Calculated properties

| formula | symmetry | system | theory | remark | result |
|---|---|---|---|---|---|
| intermediate species in the gas-phase formation of W(SiHClF)F5 from WF6 and SiHCl via insertion | - | singlet, with both the old and the new bonds, off the path | ωB97X-D3(BJ) | - | tungsten–fluorine distance for the bond that the reaction cleaves 2.18 Å; bond order (Mayer) of the W–F bond broken on going from reactants to products 0.37; d(W–Si) for the bond formed by the reaction 3.05 Å; MBO(W–Si) for the bond formed during the reaction 0.24; d(Si–F) for the bond formed by the reaction 1.76 Å; MBO(Si–F) for the bond formed during the reaction 0.70 |
| reaction Zr(MeCp)2(CH3)* → Zr(MeCp)(CH3)* + (MeCp)* on Si-terminated ZrSi2(021) (axes c < a < b) | - | - | r2SCAN+rVV10//rev-vdW-DF2 | this method puts whole depositions too far uphill | reaction energy at infinite separation of the adsorbed species -0.33 eV |
| amorphous In-Ga-Zn-O (In:Ga:Zn = 2:3:1) | - | In atom (bonded to 6 O; 2.77 Å from the defect) at an O vacancy with one H 4.2 Å away (charge -1; as H on metal; the missing O was bonded to 2 In and 2 Ga; the metals nearest to the vacant site are In at 1.6 Å, Zn at 1.8 Å, Ga at 1.9 Å, Ga at 3.1 Å and Ga at 3.6 Å) | LAK on r2SCAN geometries | such values missed their lab check, which had only other elements; a learned potential made the glass; it may ionize in a larger cell; metals trap two of the electrons, and in HSE06 such forms are almost never as stable as charge +1 | ¹¹⁵In NQCC (C_Q) 180 MHz |
| 4H-SiC | P63mc | Cl on C's site next to interstitial N, 4H polytype, charge -1, spin 1/2, on the hexagonal site of C, about Cs symmetry, nucleus: C with 4 Si at 1.88 to 1.89 Å, 3.54 Å from the atom with the most spin, mean of 2 alike | HSE06 | - | isotropic HFCC for ¹³C 23.3 MHz; dipolar ¹³C hyperfine coupling constant T (A∥ = a_iso + 2T) 0.24 MHz; atomic spin population (Voronoi partitioning) 0.005 electrons; s-orbital spin population in the atom's PAW sphere 0.003 electrons |
| amorphous ternary oxide containing indium and gallium in a mole ratio of 1 to 5 | - | O atom (bonded to 3 Ga; 3.24 Å from the defect) at an O vacancy (charge 0; the missing O was bonded to 1 In and 2 Ga; nearest metals Ga at 1.5 Å, In at 1.8 Å, Ga at 2.3 Å, Ga at 3.2 Å and Ga at 3.4 Å) | r2SCAN | not checked against measurements; a learned potential made the glass; with the core hole its sign may differ | initial-state chemical shift of the O 1s binding energy from its mean in the defect-free film -0.04 eV; initial-state O 1s core-level binding energy shift relative to the same atom in the defect-free structure 0.00 eV |
| 1L CuAlP2Se6 (CuInP2S6 prototype) | - | in a form with no polar shift, on the polar form's lattice | r2SCAN | not checked against measurements | total energy minus that of the polar form 113.18 meV per 10-atom cell |
| thermal atomic layer deposition of ruthenium from Ru(acac)2(CO)2 and O3 on the Ru(10-11) surface | - | doses: 10 Pa for 2 s then 100 Pa for 10 s, with 5 s purges, acac: acetylacetonate | a mean-field microkinetic model on optB88-vdW//rev-vdW-DF2 (worse than guessing on published processes) | this model missed its lab check; the precursor already loosens a ligand as it lands; the model has no sink for the precursor's carbon, so any that stays limits growth; saturation is unsure, as dense layers rebuild the surface; no growth of Ru, with solid RuO2 favoured; that may be false, as this functional puts deposition too far uphill | net growth per cycle of ruthenium at a deposition temperature of 100 °C 0.00 atoms/nm² |
| layered hexagonal (held flat) GaN with Ca on 16.7% of the cation sites and Hf on 16.7% of the cation sites | - | clamped to the wurtzite phase's (0001) plane at +2% biaxial strain, one quasi-random Ga32Ca8Hf8N48 cell | HSE06 on r2SCAN+rVV10 geometries | not checked against measurements | relative energy (wurtzite film = 0) 265.3 meV per formula unit |
| amorphous Si3N4 (NH2: 4.3 nm⁻², NH: 4.3 nm⁻²) | - | C atom (in a molecule with no bond to the surface; bonded to 3 H and C; one of 2 alike) of intact adsorbed iPrOH, coverage 0.86 per nm² | r2SCAN ΔSCF on r2SCAN+rVV10 geometries | its lab check passed, but had no case like this; one small patch, and a learned potential made the glass; the surface is metastable, as it has a lower form | BE(C 1s) relative to E_vac of the surface prior to adsorption (single-line experimental calibration) 289.17 eV |
| slab model of the orthorhombic Pca21 HfO2 (011) surface (free-standing, 8 cation layers) | - | polar axis c, at +1.5% biaxial strain, with 1 × (OH⁻ added on the positive face and H⁺ added on the negative face) per 38 Å² cell | r2SCAN+rVV10 | not checked against measurements; the bare film is only metastable; sensitive to the arrangement of H | Δ(E_vac − E_VBM) relative to the bare film (bulk VBM, mean of the two faces) 0.48 eV |
| reaction SiH4* → SiH3* + H* on Si-terminated IrSi(011) (axes b < a < c) precovered with 8.9 Cl per nm² | - | 1.57 nm² cell | harmonic transition-state theory on optB88-vdW//rev-vdW-DF2 | the same calculation in rev-vdW-DF2 missed its lab check on clean surfaces' barriers; any barrier to entering the layer is left out | log10 of the reactive sticking coefficient at 300 °C, neglecting site blocking by the layer -6.3 |
| clean GaN (10-10) | - | reaction N2H4(g) → NH2* + NH2* (dissociative adsorption; NH2 goes to the Ga atom and NH2 to the N atom) at two top atoms that face each other across a trough (bare Ga and bare N), 1.32 nm² cell | HSE06-D3(BJ)//r2SCAN+rVV10 | r2SCAN+rVV10 missed its lab check on barriers | ΔE‡ (from the adsorbed state) 2.80 eV; TS energy vs. separated reactants 0.70 eV; reverse reaction barrier 2.29 eV |
| gaseous BH2(NiPr2) | - | name: (diisopropylamino)borane | r2SCAN-D4//ωB97X-D3(BJ) | not checked against measurements | IE_ad 8.32 eV |
| cubic Mo | Im-3m | interstitial-substitutional C-Cl pair (Cl on the Mo site), 108-site supercell, 2.76 Å apart, sharing no host neighbours, C beside 5 Mo | r2SCAN | - | change in relaxation volume upon pair formation 1.1 Å3; maximum host-atom displacement 0.36 Å; Bader charge on C -1.36 e; shortest carbon-molybdenum distance 1.94 Å; Bader charge on Cl -0.77 e; shortest chlorine-molybdenum distance 2.43 Å |
| S vacancy with added F near the interface of amorphous HfO2 on monolayer WS2 | - | 1.5 Å into the monolayer WS2 from interface 1 | HISS | one site in one model; not checked against measurements | passivation energy with atoms taken from or released to F2 molecules, EF at mid-gap of 1L WS2 (negative exothermic) -3.46 eV; passivation reaction energy (negative if exothermic) from HF, releasing 1/2 H2 (Fermi level at mid-gap of monolayer WS2) -0.42 eV |
| initially clean α-Al2O3(0001) surface after adsorption of 7.3 HBr molecules per nm² | - | reaction HBr(g) → HBr(surface, split or whole), 1.37 nm² cell | RPBE//r2SCAN+rVV10 | not checked against measurements; a rebuilt layer, which a real surface needn't reach | average reaction energy from 5.1 per nm² to this coverage 0.03 eV |